Ag4C4N4Te3S (space group #6) / M06-SX (remark: doubtful: it includes the strain energy of another functional's geometry) / E_mix (ref. AgCNS and AgCNTe, both Pnnm): 8.403 meV per atom